First-principles data

* gas-phase reaction SiH4 + H2S → SiH3(SH) + H2: PBE0-D3(BJ) (remark: not checked against measurements; the barrier from the reactants' complex may be much higher) Δ‡H (one step, 298 K, from separated reactants) 179.3 kJ mol⁻¹, activation entropy at 298 K and 1 bar for a single step, relative to separated reactants -120 J/(mol K)
* gas-phase oxidative addition IrCp(CO) + SiH2Cl2 → Ir(SiH2Cl)CpCl(CO): r2SCAN-D4//ωB97X-D3(BJ) (remark: the same calculation in ωB97M-V missed its lab check on activation energies; a lower saddle may exist; strong spin-orbit coupling is left out) 298 K activation enthalpy for the triplet channel measured from the separated-reactant asymptote 8.3 kJ mol⁻¹
* gas-phase reaction Co(iPr-amd)2 → CoH(iPr-amd) + CH3CH(CH3)NC(CH3)NC(CH3)CH3, iPr-amd: N,N'-diisopropylacetamidinate: optB88-vdW//PBE0-D3(BJ) (remark: the same calculation in ωB97M-V missed its lab check on main-group barriers; the saddle lies below the separated products) activation enthalpy at 298 K (one step) 131.8 kJ mol⁻¹
* gas-phase reaction BiH2(NEtMe) → BiH2(NHMe) + C2H4: ωB97M-V//PBE0-D3(BJ) (remark: not checked against measurements) enthalpy of activation at 298 K (one step) 253.9 kJ mol⁻¹, ΔG‡ (298 K, 1 bar), one step 254 kJ mol⁻¹, ΔG‡ (500 K, 1 bar), one step 254 kJ mol⁻¹, ΔG‡ (700 K, 1 bar), one step 254 kJ mol⁻¹
* gas-phase reaction SiH3Cl → SiH2 + HCl: PBE0-D3(BJ)//ωB97M-V (remark: not checked against measurements; the saddle lies below the separated products) enthalpy of activation at 298 K (one step) 290.1 kJ mol⁻¹
* reaction SiCl₄(g) + SiHCl₃(g) → Si₂Cl₆(g) + HCl(g): PBE0-D3(BJ)//ωB97X-D3(BJ) (remark: not checked against measurements) activation enthalpy ΔH‡ at 298 K for the singlet pathway from isolated reactants 265.5 kJ mol⁻¹
* gas-phase reaction Hf(OEt)4 + H2S → Hf(OEt)3(SH) + EtOH: CCSD(T)//PBE0-D3(BJ) (remark: not checked against measurements; the saddle lies below the separated products; the barrier from the reactants' complex may be much higher) Δ‡H (one step, 298 K, from separated reactants) 12.9 kJ mol⁻¹
* gas-phase reaction Nb(OEt)5 → Nb(OH)(OEt)4 + C2H4: ωB97M(2)//PBE0-D3(BJ) (remark: not checked against measurements) enthalpy of activation at 298 K (one step) 254.9 kJ mol⁻¹